compound	case	method	remark	result
aniline adsorbed on bare tetragonal SrTiO3(001), SrO-ended	coverage 0.83 per nm², intact	r2SCAN+rVV10	the real surface's reconstruction is left out	adsorption energy (negative if bound) -1.01 eV
H2O2 adsorbed on Mo(110) with a precoverage of 4.5 N(CH3)2 nm⁻²	1.12 nm² cell	RPBE//rev-vdW-DF2	the same calculation in rev-vdW-DF2 missed its lab check on clean surfaces	adsorption energy (negative if bound) 0.24 eV
HI adsorbed on Al-terminated Al3Ta(110) precovered with 6.5 I per nm²	1.4 nm² cell	rev-vdW-DF2	this method missed its lab check on clean surfaces; the layer has a lower arrangement that the search missed	adsorption energy (negative if bound) -0.28 eV
Ru(Me-amd)2(CO)2 adsorbed on Ru(10-15) precovered with 5.9 Si per nm²	1.69 nm² cell, Me-amd: N,N'-dimethylacetamidinate	r2SCAN+rVV10//rev-vdW-DF2	the same calculation in rev-vdW-DF2 missed its lab check on clean surfaces; an adsorbed state may be short-lived	adsorption energy (negative if bound) -3.15 eV
atomic N adsorbed on AlN(10-10), with one F on each top Al and one H on each top N	coverage 1.08 per nm²	rev-vdW-DF2//r2SCAN+rVV10	not checked against measurements; a bond of the surface opens	adsorption energy (negative if bound) -2.22 eV; adsorption energy (against half a free N2 molecule) 2.93 eV
O2 adsorbed on the hydroxylated (0001) surface of α-Al2O3 carrying 5.1 terminal and 5.1 bridging OH per nm²	coverage 0.73 per nm², intact	ωB97M-V//r2SCAN+rVV10	not checked against measurements	adsorption energy (negative if bound) -0.10 eV
atomic N adsorbed on GaN(0001), with three Cl for every four top Ga atoms	coverage 0.95 per nm²	ωB97M-V//r2SCAN+rVV10	not checked against measurements; the slab has an unscreened polarization field; at best metastable, as a reacted form is lower in r2SCAN+rVV10; a bond of the surface opens	adsorption energy (negative if bound) -1.55 eV; adsorption energy (against half a free N2 molecule) 3.46 eV
atomic Cl on Al–Co-terminated CoAl(110) in the presence of 3.3 adsorbed CH3CH(CH2)CH3 per nm²	0.91 nm² cell	r2SCAN+rVV10//rev-vdW-DF2	the same calculation in rev-vdW-DF2 missed its lab check on clean surfaces; the slab's lower magnetic state isn't used	adsorption energy (negative if bound) -4.15 eV; change in adsorption energy from the clean surface (positive if weaker) -0.16 eV